Formula, Space group, System, Method, Result
Sc3SiSe, P21/m, -, optB86b-vdW, density of states within about 0.2 eV of the Fermi level 1.053 states/eV per atom
(11-20) IrRhZn4Si2 surface, P-6m2, 6.0 Å film, HSE, calculated band gap 0.00 eV
NiO2, P63mc, "two-dimensional (2D) nanosheet, 3 layers", HSE06+D3, calculated band gap 2.75 eV
AcTlI, -, sheet, GGA-PBEsol, electron affinity 3.48 eV
(001) BaPdGe surface, P213, 6.7 Å film, WC, density of states within about 0.2 eV of the Fermi level 0.526 states/eV per atom
CrCo7, P-6m2, "neutral Co vacancy (site 3 of 3), 24-atom cell", PBEsol+DMFT, largest lasting moment of a d shell in the paramagnet 0.687 μB; largest instantaneous moment of a d shell 2.196 μB
(010) Pd4BiAs3 surface, Imm2, 12.0 Å film, HSE, work function 5.14 eV
FePdSb4, P21/c, "(001) surface, 12.8 Å film", optB88-vdW, density of states within about 0.2 eV of the Fermi level 0.549 states/eV per atom